Simulation summary

With PET-OMat-S+D3(BJ) (machine-learned potential), we obtain for In3GaSe3S [No. 156] (-3% biaxial strain in the (0001) plane) a strain-induced change in total energy of 14.11 meV atom⁻¹ and an average in-plane normal stress (+ tensile, − compressive) of -2.899 GPa.

With vdW-DF-C09, we obtain for AgVP2 [R-3m] (remark: without LO-TO splitting) a maximum zone-center phonon frequency (no LO-TO splitting) of 419 cm^-1.

Calculations on SrZn2Sb2 [P-3m1] (+3% uniaxial strain along [11-20], other dimensions held) with PBEsol yield a strain-induced change in total energy of 6.295 meV atom⁻¹ and a stress along the uniaxial loading direction (positive for tension) of 2.591 GPa.

With PET-OMat-S (machine-learned potential), we obtain for InScN2 [Cm] (on the lattice of InGaN2) a minimum optical phonon frequency ω_min at the Γ point (imaginary modes negative) of 77.67 cm^-1.

With PBE, we obtain for iron monoantimonide [No. 194] (remark: doubtful) a mass density of 8.623 g cm⁻³, an avg. NN distance rNN of 2.560 angstrom, a lattice parameter a of 3.968 angstrom, a c-axis lattice parameter of 5.017 angstrom and an average Sb-site bond length (6 nearest neighbors) of 2.612 angstrom. Experiment gives FeSb (P63/mmc) a density of 8.05 g/cm³ (hexagonal, X-ray diffraction) and a = 4.124, c = 5.173 Å (B8_1).

Calculations on Fe3Co2Ni [P-3m1] with PBEsol yield a cell volume per atom of 11.1 A^3/atom.

With PBEsol, we obtain for WTeO6 [No. 25] a formation enthalpy of -1.49 eV/atom.

Calculations on Ga3Al3P5As [P3m1] with PBEsol yield an electron effective mass of 0.37 m_0.